DFT results

At the r2SCAN+rVV10 level, Al-doped rutile TiO2 with 2 Al replacing Ti and 1 O vacancy per 24 formula units (energetically preferred among sampled configurations, mechanically free) (remark: not checked against measurements) shows an energy relative to 0.917 rutile TiO2 + 0.042 corundum Al2O3 of 80.0 meV per formula unit.